Simulation summary

formula & case & functional & remark & result \\
\hline
amorphous InGaO_x (In/Ga = 1/5) & Ga atom (bonded to 4 O; to 5 O without the defect; 3.08 Å from the defect) at an O vacancy (charge +2; the missing O was bonded to 3 Ga; nearest metals Ga at 2.1 Å, Ga at 2.4 Å, Ga at 3.0 Å, Ga at 3.1 Å and Ga at 3.6 Å) & r²SCAN & not checked against measurements; a learned potential made the glass; includes a lasting rearrangement of the glass; without the cell's charged background, about 0.2 eV higher per unit of positive charge; with the core hole its sign may differ & initial-state Ga 1s binding energy relative to the average for gallium in the defect-free film -0.30 eV; initial-state ΔBE(Ga 1s) vs. the same atom without the defect -0.01 eV \\
amorphous InGaO_x (In/Ga = 1/2) & Ga atom (bonded to 5 O; 3.95 Å from the defect) at interstitial H (charge -1; as H on metal; nearest metals In at 1.8 Å, In at 2.0 Å, Ga at 2.7 Å, Ga at 2.9 Å and Ga at 3.0 Å) & r²SCAN & not checked against measurements; a learned potential made the glass; usually not the lowest form at this charge; without the cell's charged background, about 0.2 eV higher per unit of positive charge; with the core hole its sign may differ & initial-state Ga 1s binding energy relative to the average for gallium in the defect-free film -0.43 eV; initial-state ΔBE(Ga 1s) vs. the same atom without the defect -0.29 eV \\
amorphous InGaO_x (In/Ga = 2/1) & Ga atom (bonded to 5 O; 2.36 Å from the defect) at an O vacancy with one H 4.1 Å away (charge -1; as H on metal; the missing O was bonded to 1 In and 2 Ga; the metals nearest to the vacant site are In at 1.6 Å, In at 1.6 Å, In at 2.9 Å, In at 3.2 Å and Ga at 3.5 Å) & r²SCAN & not checked against measurements; a learned potential made the glass; metals trap two of the electrons, and in HSE06 such forms are almost never as stable as charge +1; without the cell's charged background, about 0.2 eV higher per unit of positive charge; with the core hole its sign may differ & initial-state Ga 1s binding energy relative to the average for gallium in the defect-free film -0.51 eV; initial-state ΔBE(Ga 1s) vs. the same atom without the defect -0.49 eV \\
amorphous InGaO_x (In/Ga = 1/1) & Ga atom (bonded to 4 O; to 5 O without the defect; 2.39 Å from the defect) at an O vacancy (charge 0; the missing O was bonded to 3 Ga; nearest metals Ga at 1.5 Å, Ga at 1.6 Å, Ga at 2.4 Å, In at 3.4 Å and Ga at 3.4 Å) & r²SCAN & not checked against measurements; a learned potential made the glass; with the core hole its sign may differ & initial-state Ga 1s binding energy relative to the average for gallium in the defect-free film 0.11 eV; initial-state ΔBE(Ga 1s) vs. the same atom without the defect 0.13 eV \\
amorphous GaZnO_x (Ga/Zn = 5/1) & Ga atom (bonded to 4 O; 2.68 Å from the defect) at an O vacancy (charge +2; the missing O was bonded to 3 Ga; nearest metals Ga at 2.0 Å, Ga at 2.1 Å, Ga at 2.7 Å, Ga at 2.7 Å and Zn at 3.2 Å) & r²SCAN & not checked against measurements; a learned potential made the glass; without the cell's charged background, about 0.2 eV higher per unit of positive charge; with the core hole its sign may differ & initial-state Ga 1s binding energy relative to the average for gallium in the defect-free film 0.27 eV; initial-state ΔBE(Ga 1s) vs. the same atom without the defect 0.29 eV \\
amorphous phase of In-Ga-Zn-O with 1:1:2 cation stoichiometry & Ga atom (bonded to 4 O; 3.33 Å from the defect) at interstitial H (charge -1; as H on metal; nearest metals Zn at 1.6 Å, Ga at 1.8 Å, Zn at 2.9 Å, Ga at 3.0 Å and Ga at 3.3 Å) & r²SCAN & not checked against measurements; a learned potential made the glass; usually not the lowest form at this charge; includes a lasting rearrangement of the glass; without the cell's charged background, about 0.2 eV higher per unit of positive charge; with the core hole its sign may differ & initial-state Ga 1s binding energy relative to the average for gallium in the defect-free film -0.06 eV; initial-state ΔBE(Ga 1s) vs. the same atom without the defect 0.12 eV \\
amorphous In-Ga-Zn oxide (In:Ga:Zn = 1:3:2) & Ga atom (bonded to 4 O; 3.21 Å from the defect) at an O vacancy holding one H (charge +1; as H on metal; the missing O was bonded to 2 In and 1 Ga; nearest metals In at 1.9 Å, In at 2.1 Å, Ga at 2.8 Å, Zn at 3.3 Å and Ga at 3.4 Å) & r²SCAN & not checked against measurements; a learned potential made the glass; without the cell's charged background, about 0.2 eV higher per unit of positive charge; with the core hole its sign may differ & initial-state Ga 1s binding energy relative to the average for gallium in the defect-free film -0.04 eV; initial-state ΔBE(Ga 1s) vs. the same atom without the defect 0.02 eV \\
amorphous phase of In-Ga-Zn-O with 2:3:1 cation stoichiometry & Ga atom (neighbours O at 1.84, 1.85 and 1.85 Å; H at 1.61 Å; nearest metal Ga at 3.08 Å; 1.61 Å from the defect) at an O vacancy holding two H (charge 0; as two H on metals; the missing O was bonded to 1 In and 2 Ga; nearest metals Ga at 1.8 Å, In at 2.2 Å, Ga at 2.4 Å, Ga at 3.4 Å and Ga at 3.8 Å) & r²SCAN & not checked against measurements; a learned potential made the glass; with the core hole its sign may differ & initial-state Ga 1s binding energy relative to the average for gallium in the defect-free film -0.02 eV; initial-state ΔBE(Ga 1s) vs. the same atom without the defect 0.20 eV \\
amorphous GaZnO_x (Ga/Zn = 1/1) & Ga atom (with a share of the trapped electrons; neighbours O at 1.90, 1.90 and 1.92 Å; nearest metal Zn at 2.34 Å; 1.37 Å from the defect) at an O vacancy (charge 0; the missing O was bonded to 2 Ga and 1 Zn; nearest metals Ga at 1.4 Å, Zn at 1.9 Å, Ga at 2.0 Å, Ga at 3.3 Å and Ga at 3.4 Å) & r²SCAN & not checked against measurements; a learned potential made the glass; with the core hole its sign may differ & initial-state Ga 1s binding energy relative to the average for gallium in the defect-free film -0.48 eV; initial-state ΔBE(Ga 1s) vs. the same atom without the defect -0.14 eV \\
amorphous GaZnO_x (Ga/Zn = 2/1) & Ga atom (bonded to 4 O; 3.25 Å from the defect) (the higher in shift of 2 such) at an O vacancy holding two H (charge 0; as two H on metals; the missing O was bonded to 2 Ga and 1 Zn; nearest metals Ga at 2.0 Å, Zn at 2.0 Å, Ga at 2.3 Å, Ga at 3.2 Å and Ga at 3.2 Å) & r²SCAN & not checked against measurements; a learned potential made the glass; with the core hole its sign may differ & initial-state Ga 1s binding energy relative to the average for gallium in the defect-free film -0.01 eV; initial-state ΔBE(Ga 1s) vs. the same atom without the defect 0.10 eV \\
amorphous phase of In-Ga-Zn-O with 10:1:1 cation stoichiometry & Ga atom (neighbours O at 1.82, 1.83, 1.84 and 1.90 Å; nearest metal In at 3.28 Å), pristine, quenched model 5 & r²SCAN & not checked against measurements; a learned potential made the glass & initial-state Ga 1s binding energy relative to the average for gallium in the defect-free film -0.32 eV \\
amorphous InGaZnO$_4$ & Ga atom (bonded to 4 O; 3.42 Å from the defect) at an O vacancy with one H 2.7 Å away (charge -1; as H on metal; the missing O was bonded to 1 In and 3 Zn; the metals nearest to the vacant site are In at 1.4 Å, Zn at 2.2 Å, Zn at 2.4 Å, Zn at 3.0 Å and In at 3.2 Å) & r²SCAN & not checked against measurements; a learned potential made the glass; metals trap two of the electrons, and in HSE06 such forms are almost never as stable as charge +1; includes a lasting rearrangement of the glass; without the cell's charged background, about 0.2 eV higher per unit of positive charge; with the core hole its sign may differ & initial-state Ga 1s binding energy relative to the average for gallium in the defect-free film -0.09 eV; initial-state ΔBE(Ga 1s) vs. the same atom without the defect 0.14 eV \\